{"formula": "Pb4ZnS3Se2", "sg": "I4mm, #107", "case": "on the lattice of Pb4CdS3Se2", "xc": "HSE06 hybrid DFT", "calculated smallest direct gap [eV]": 1.545}
{"formula": "Sc3BiN", "sg": "Pm-3m, #221", "xc": "PET-OMat-S (machine-learned potential)", "shear modulus (Hill average) [GPa]": 36.15, "Young's modulus (Hill average) [GPa]": 95.89, "elastic constant C11 [GPa]": 134.2, "elastic constant C12 [GPa]": 70.88, "elastic constant C44 [GPa]": 39.47, "Poisson's ratio (Hill average)": 0.326}
{"formula": "TlZnSbBr6", "sg": "P312", "xc": "DFT (PBEsol)", "elastic constant C13 [GPa]": 13.73, "elastic constant C33 [GPa]": 16.05, "elastic constant C44 [GPa]": 7.71, "Poisson's ratio (Hill average)": 0.345, "longitudinal speed of sound in a polycrystal [km/s]": 2.322, "transverse speed of sound in a polycrystal [km/s]": 1.131}
{"formula": "C20H20S2", "sg": "P-1, #2", "case": "at 1 GPa", "xc": "TASK", "calculated smallest direct gap [eV]": 3.189}
{"formula": "87R-SiC", "sg": "R3m", "case": "+1.6% biaxial strain in the (0001) plane", "observed": "unstrained SiC (4H, P63mc): hole mass 1 m_e (300 K)", "xc": "r²SCAN+D4", "remark": "doubtful: the result may have an error that comes from the set-up or the analysis", "hole mass (harmonic mean over directions) [m_e]": 0.573}
{"formula": "Zr3Ni4", "sg": "I4/mmm, #139", "xc": "MACE-MPA-0 (machine-learned potential)", "lowest optical phonon at the zone centre (negative if imaginary) [cm⁻¹]": 60.12}
{"formula": "Ba2LaRuO6", "sg": "P-1, #2", "xc": "PBEsol+DMFT", "calculated band gap [eV]": 1.36}
{"formula": "C28H24N2O4S4", "sg": "P-1, #2", "xc": "DFT-LDA", "remark": "doubtful: it includes the strain energy of another functional's geometry", "formation energy [eV per atom]": -0.19}
{"formula": "MgSiB4", "sg": "P6/mmm, #191", "xc": "HSE12", "calculated band gap [eV]": 0.00}
{"formula": "Ti2SnN", "sg": "P63/mmc, #194", "xc": "r2SCAN meta-GGA", "reflectance at 589 nm [%]": 53.80, "refractive index at 589 nm": 3.164, "extinction coefficient at 589 nm": 3.171, "refractive index at 193 nm": 1.671, "extinction coefficient at 193 nm": 2.347}
{"formula": "Cd6BeS3Te4", "sg": "R3m", "xc": "r2SCAN meta-GGA", "volume [Å³ per atom]": 29.1}
{"formula": "ordered Ta0.5Nb0.5", "sg": "Pmm2, #25", "xc": "PET-OMat-S (machine-learned potential)", "formation energy [eV per atom]": 0.00}